cubic GaAs, Si–vacancy defect pair (Si<sub>Ga</sub>–v<sub>Ga</sub>), charge -1, spin 1/2, about C1 symmetry, nucleus: As with 4 Ga at 2.46 to 2.50 Å, 4.08 Å from the atom with the most spin
functional: HSE06
remark: the isotropic part lacks core polarization; in a test radical the isotropic part was over 25% off the all-electron value
⁷⁵As hyperfine principal component A<sub>1</sub> (ordered by increasing magnitude): 4.62 MHz
⁷⁵As hyperfine principal component A<sub>2</sub> (ordered by magnitude): 5.75 MHz
⁷⁵As A-tensor principal value A<sub>3</sub> (ordered by increasing magnitude): 60.1 MHz